Simulation summary

Q: What does PBEsol on HSE06 geometries give for the Si self-interstitial (Si_i) in alpha-quartz SiO2 (charge +3, spin 1/2, about C1 symmetry, nucleus: O with 2 Si at 1.62 to 1.65 Å, 2.53 Å from the atom with the most spin) (remark: this charge is never the stable one)?
A: The isotropic part of the ¹⁷O hyperfine tensor is -97.5 MHz, the b(¹⁷O) in A∥ = a + 2b is -13.2 MHz, the quadrupolar coupling constant χ of oxygen-17 is -4.10 MHz and the Voronoi atomic spin population ρ is 0.105 electrons.

Q: What does DD-PBE0 on HSE06 geometries give for Al on Hf's site next to interstitial H in monoclinic HfO2 (space group P21/c) (charge +1, spin 1/2, about C1 symmetry, nucleus: O with 3 Hf at 2.13 to 2.20 Å, with the most spin) (remark: a lower, rearranged state exists)?
A: The isotropic part of the ¹⁷O hyperfine tensor is -48.6 MHz, the b(¹⁷O) in A∥ = a + 2b is -114 MHz, the quadrupolar coupling constant χ of oxygen-17 is -12.0 MHz and the Voronoi atomic spin population ρ is 0.734 electrons.

Q: What does HSE06 give for a missing Al atom (v_Al) in alpha-Al2O3 (space group R-3c) (charge +3, spin 2, about C1 symmetry, nucleus: O with 4 Al at 1.87 to 1.99 Å, 2.31 Å from the atom with the most spin) (remark: a lower, rearranged state exists; the state is in doubt; the ground state is unsure)?
A: The isotropic part of the ¹⁷O hyperfine tensor is -6.95 MHz, the b(¹⁷O) in A∥ = a + 2b is -5.93 MHz, the quadrupolar coupling constant χ of oxygen-17 is 3.08 MHz, the EFG asymmetry parameter η is 0.73, the Voronoi atomic spin population ρ is 0.135 electrons and the s contribution to the site's PAW-sphere spin magnetisation is 0.004 electrons.